DFT results

[DFT (r2SCAN)] SrFe4O7 (space group P312, trigonal): net moment = 0.00 μB/atom
[DD-r2SCANH] CaNiCo2O6 (space group P-31m): calculated band gap = 2.83 eV
[DFT (r2SCAN)] KMoAs (space group P63/m): density = 4.14 g/cm³, energy above competing phases = 74 meV/atom, cohesive energy = 3.49 eV/atom
[r2SCAN+rVV10] (120)-oriented Si(SeO3)2 surface (space group P42/m, tetragonal): surface energy = 0.11 J/m2
[hybrid DFT (HSE06)] LiNd2HO3 (space group Immm, orthorhombic) (remark: 4f levels left out): calculated band gap = 3.07 eV
[hybrid DFT (HSE06)] KCaVO4 (space group P-1, triclinic), without spin polarization: calculated band gap = 5.69 eV
[full matrix elements in PBEsol, on HSE06's bands] Zn2VN3 (space group Cmc21, orthorhombic): electron mobility from full matrix elements = 120 cm²/(V s)
[DFT (r2SCAN)] Li4PdH4 (space group I4/m, tetragonal): net moment = 0.00 μB/atom
[DFT (r2SCAN)] (10-13)-oriented kagome CoSn surface: work function = 4.44 eV
[DFT (r2SCAN)] CdGe6Te7 (space group R3): shear modulus = 14 GPa, Young's modulus = 35 GPa
[r2SCAN+rVV10] KNaGa2Sb8 (space group Pmn21, orthorhombic): shear modulus = 18 GPa, Young's modulus = 43 GPa
[DFT (r2SCAN)] Hf3Al3C5 (space group P63/mmc): density = 8.60 g/cm³, energy above competing phases = -4 meV/atom, cohesive energy = 6.89 eV/atom, states at Fermi level = 0.07 per eV per atom
[DFT (r2SCAN)] (100)-oriented Au2Cd3 surface (space group Cmcm, orthorhombic): work function = 3.91 eV
[DFT (r2SCAN)] NaCd12In (space group Ima2, orthorhombic): highest vibration at Γ, without the longitudinal shift = 154 cm⁻¹, lowest optical vibration = 32 cm⁻¹, frequency of Na in step with its own copies = 52 cm⁻¹
[r2SCAN+D4] Sb4As2Te3 (space group P-3m1, trigonal): shear modulus = 25 GPa, Young's modulus = 61 GPa
[DFT (r2SCAN)] K3PtIn (space group P-6m2, hexagonal): energy of formation = -0.23 eV/atom